| formula | space group | system | functional | result |
|---|---|---|---|---|
| cubic Ni-Al compound NiAl | Pm-3m | random substitution of aluminum by magnesium, 24% of Al sites, equivalent to 11.8 per 100 total lattice sites | PBEsol | smallest nearest-neighbour separation between magnesium atoms 2.82 Å; d_min(Mg–Al) 2.83 Å; d_min(Mg–Ni) 2.46 Å; smallest nearest-neighbour separation between aluminum atoms 2.83 Å; d_min(Al–Ni) 2.38 Å; smallest nearest-neighbour separation between nickel atoms 2.64 Å |
| cubic Ru-Al compound RuAl | Pm-3m | random substitution of ruthenium by magnesium, 6% of Ru sites, equivalent to 2.8 per 100 total lattice sites | PBEsol | smallest nearest-neighbour separation between magnesium atoms 3.10 Å; d_min(Mg–Ru) 2.76 Å; d_min(Mg–Al) 2.63 Å; smallest nearest-neighbour separation between ruthenium atoms 2.88 Å; d_min(Ru–Al) 2.46 Å; smallest nearest-neighbour separation between aluminum atoms 2.72 Å |